MgAc$_{2}$SiN$_{4}$ (#82)
functional: r2SCAN+rVV10
density: 7.76 g/cm³
decomposition energy (negative if stable): 236 meV/atom
cohesive energy: 5.42 eV per atom

chalcopyrite AGS (#122)
functional: r2SCAN meta-GGA
density: 4.66 g/cm³
decomposition energy (negative if stable): -71 meV/atom
cohesive energy: 3.52 eV per atom
expt.: density 4.69 g/cm³ (single crystal, 298 K, X-ray diffraction)

Ti$_{3}$MgC$_{2}$N$_{2}$ (#166)
functional: r2SCAN meta-GGA
density: 4.59 g/cm³
decomposition energy (negative if stable): 22 meV/atom
cohesive energy: 6.33 eV per atom
total DOS at the Fermi energy: 0.07 per eV per atom

TiV2MoO10 (Pc)
functional: r2SCAN+rVV10
density: 3.20 g/cm³
decomposition energy (negative if stable): 21 meV/atom
cohesive energy: 6.08 eV per atom

rhombohedral molybdenum(IV) sulfide
functional: r2SCAN+rVV10
density: 4.92 g/cm³
decomposition energy (negative if stable): -257 meV/atom
cohesive energy: 5.02 eV per atom
expt.: density 5.0098 g/cm³ (3R, single crystal); MoS2 (P63/mmc): cohesive energy 5.18 eV per atom

NaLaYAl7C7 (P3m1)
functional: r2SCAN meta-GGA
density: 3.87 g/cm³
decomposition energy (negative if stable): 57 meV/atom
cohesive energy: 5.42 eV per atom
total DOS at the Fermi energy: 0.09 per eV per atom

chalcopyrite magnesium germanium phosphide
functional: r2SCAN meta-GGA
density: 2.99 g/cm³
cohesive energy: 3.49 eV per atom
expt.: MgGeP2 (sphalerite, F-43m): density 2.92 g/cm³ (298 K, X-ray)

ZnCd$_{2}$Li$_{6}$Si$_{3}$Se$_{12}$ (#31)
functional: r2SCAN+rVV10
density: 4.07 g/cm³
decomposition energy (negative if stable): 4 meV/atom
cohesive energy: 3.50 eV per atom

NbHfSc$_{2}$C$_{2}$N$_{2}$ (#65)
functional: r2SCAN meta-GGA
density: 7.42 g/cm³
decomposition energy (negative if stable): 48 meV/atom
cohesive energy: 7.19 eV per atom
total DOS at the Fermi energy: 0.18 per eV per atom

Fe$_{3}$Co$_{7}$ intermetallic (#65)
functional: r2SCAN meta-GGA
density: 8.57 g/cm³
decomposition energy (negative if stable): 9 meV/atom
cohesive energy: 4.83 eV per atom
total DOS at the Fermi energy: 0.67 per eV per atom

BeWN$_{2}$ (beryllium tungsten nitride) (#160)
functional: r2SCAN meta-GGA
density: 10.34 g/cm³
decomposition energy (negative if stable): -89 meV/atom
cohesive energy: 6.25 eV per atom

Na$_{4}$Al$_{3}$Ge$_{3}$O$_{14}$N (#9), spin-paired calculation
functional: r2SCAN meta-GGA
density: 2.78 g/cm³
cohesive energy: 5.05 eV per atom

Mg$_{3}$Sb$_{2}$As$_{2}$O$_{6}$F$_{6}$ (#42)
functional: r2SCAN+rVV10
density: 4.45 g/cm³
cohesive energy: 4.61 eV per atom

Ni$_{2}$Cu$_{2}$Zn$_{3}$Ge (nickel copper zinc germanide) (#59)
functional: r2SCAN+rVV10
density: 8.85 g/cm³
decomposition energy (negative if stable): 24 meV/atom
cohesive energy: 3.57 eV per atom
total DOS at the Fermi energy: 0.28 per eV per atom

AuPdIr$_{2}$RhZr (#12)
functional: r2SCAN meta-GGA
density: 15.59 g/cm³
decomposition energy (negative if stable): 51 meV/atom
cohesive energy: 6.00 eV per atom
total DOS at the Fermi energy: 0.62 per eV per atom

Ni$_{6}$Ag$_{3}$Cd$_{2}$In$_{13}$ intermetallic (#164)
functional: r2SCAN meta-GGA
density: 8.44 g/cm³
decomposition energy (negative if stable): 32 meV/atom
cohesive energy: 3.04 eV per atom
total DOS at the Fermi energy: 0.38 per eV per atom